DFT results

reaction Cu(hfac)(cod)* → Cu(CF3C(O)CC(CF3)O)(cod)* + H* on Al-terminated θ-CuAl2(001) precovered with 13.7 H per nm², 1.83 nm² cell, cod: 1,5-cyclooctadiene, hfac: hexafluoroacetylacetonate by r2SCAN+rVV10//rev-vdW-DF2 (remark: the same calculation in rev-vdW-DF2 missed its lab check on clean surfaces' barriers; the surface itself rearranges; the layer rearranges into a higher form than its reference, and a lower one may exist; an adsorbed state may be short-lived; it may split as it lands; may include a further rebuilding of the surface) => energy barrier for the surface reaction from the adsorbed initial state 3.53 eV
SiI2N(CH3)2* → N(CH3)2* + SiI2* on Si/Ti-terminated Ti5Si3(0001) by rev-vdW-DF2 (remark: this method missed its lab check; the program warned about an electronic state) => energy barrier for the surface reaction from the adsorbed initial state 1.24 eV
the reaction Si2H6* → 2 SiH3* on Co/Si-terminated CoSi(100) precovered with 3.4 CO per nm², 1.17 nm² cell by RPBE//rev-vdW-DF2 (remark: it may split as it lands) => energy barrier for the surface reaction from the adsorbed initial state 0.62 eV
reaction Ta((CH3)3CN)(HN(CH3)2)(N(CH3)2)2(NH2)* → Ta((CH3)3CN)(N(CH3)2)2(NH2)* + HN(CH3)2* on N-terminated ε-TaN(10-11) by rev-vdW-DF2 (remark: this method missed its lab check; the barrier may be too low, as DFT didn't follow the whole path) => energy barrier for the surface reaction from the adsorbed initial state 0.01 eV
reaction Rh(cyclo[CH2CH2CHCHCH2CHCHCH])(EtCp)* → Rh(EtCp)* + cyclo[CH2CH2CHCHCH2CHCHCH]* on Rh(100) by RPBE//rev-vdW-DF2 (remark: a bond is so stretched that an adsorbate may be little more than its pieces; close to its periodic image, so may depend on the cell's size; the barrier may be far too high, as the path may not begin at the reactant's lowest pose; the path may not begin at the reactant's pose; DFT didn't follow the whole path; the saddle is mainly another motion than the bond's breaking) => energy barrier for the surface reaction from the adsorbed initial state 1.07 eV
RuH(PF3)4* → RuH(PF3)3* + PF3* on Al/Ru-terminated RuAl(110) by RPBE//rev-vdW-DF2 (remark: a lower path, on which other bonds change too, may exist) => energy barrier for the surface reaction from the adsorbed initial state 0.24 eV
reaction TiCl4* → TiCl3* + Cl* on Al-terminated γ-TiAl(110) precovered with 8.8 Cl per nm², 1.37 nm² cell by optB88-vdW//rev-vdW-DF2 (remark: the same calculation in rev-vdW-DF2 missed its lab check on clean surfaces' barriers; the surface itself rearranges; the layer has a lower arrangement that the search missed; the layer rearranges into a higher form than its reference, and a lower one may exist; the search may have missed a lower arrangement of the layer; may include a further rebuilding of the surface; the layer is metastable; only an estimate, as no saddle converged) => energy barrier for the surface reaction from the adsorbed initial state 2.91 eV
surface reaction CHCHCCHCH_ads → CHCHCCH_ads + CH_ads over Ir(100) by RPBE//rev-vdW-DF2 => energy barrier for the surface reaction from the adsorbed initial state 1.42 eV
CH2CHC* → CHCHC* + H* over the clean Al-terminated D023-ZrAl3(110) surface by RPBE//rev-vdW-DF2 => energy barrier for the surface reaction from the adsorbed initial state 1.51 eV
Al(N(CH3)2)2I* ⟶ Al(N(CH3)2)2* + I* over Al/Cu-terminated η2-CuAl(001) (cell axes b < c < a) by rev-vdW-DF2 (remark: this method missed its lab check) => energy barrier for the surface reaction from the adsorbed initial state 0.63 eV, TS energy vs. gas-phase reactant -2.63 eV
AlI4_ads → AlI3_ads + I_ads on aluminum-terminated Al3Ti(110) by optB88-vdW//rev-vdW-DF2 (remark: the same calculation in rev-vdW-DF2 missed its lab check; a pose with a barely broken bond is lower) => energy barrier for the surface reaction from the adsorbed initial state 0.53 eV
reaction Ru(Me-amd)2(CO)2* → Ru(CH3NC(CH3)NCH2)(Me-amd)(CO)2* + H* on Ru(0001) precovered with 1.3 Me-amd per nm², 1.59 nm² cell, Me-amd: N,N'-dimethylacetamidinate by rev-vdW-DF2 (remark: this method missed its lab check on clean surfaces' barriers; the search may have missed a lower arrangement of the layer) => energy barrier for the surface reaction from the adsorbed initial state 0.42 eV, TS energy vs. gas-phase reactant -3.83 eV
reaction W((CH3)3CN)2(N(CH3)2)2* → W((CH3)3CN)(N(CH3)2)2* + (CH3)3CN* on W(110) by optB88-vdW//rev-vdW-DF2 (remark: the same calculation in rev-vdW-DF2 missed its lab check) => energy barrier for the surface reaction from the adsorbed initial state 0.50 eV, TS energy vs. gas-phase reactant -4.12 eV
Al(CH3)2Cl* dissociation to Al(CH3)2* + Cl* on the Al/Ni termination of NiAl(110), Cp-precovered at 3.7 nm⁻², 1.64 nm² cell by optB88-vdW//rev-vdW-DF2 (remark: the same calculation in rev-vdW-DF2 missed its lab check on clean surfaces' barriers; only an estimate, as no saddle converged) => energy barrier for the surface reaction from the adsorbed initial state 0.94 eV, TS energy vs. gas-phase reactant 0.08 eV
CH3CH(CH3)OH(ad) → CH3CH(CH2)OH(ad) + H(ad) on Mo(110) with toluene precoverage 1.1 nm⁻², 1.75 nm² cell by RPBE//rev-vdW-DF2 => energy barrier for the surface reaction from the adsorbed initial state 1.02 eV
reaction MoO2Cl2* → MoOCl2* + O* on Si-terminated tetragonal MoSi2(112) precovered with 4.0 N(CH3)2 per nm², 1.24 nm² cell by optB88-vdW//rev-vdW-DF2 (remark: the same calculation in rev-vdW-DF2 missed its lab check on clean surfaces' barriers; the surface itself rearranges; it may split as it lands) => energy barrier for the surface reaction from the adsorbed initial state 0.27 eV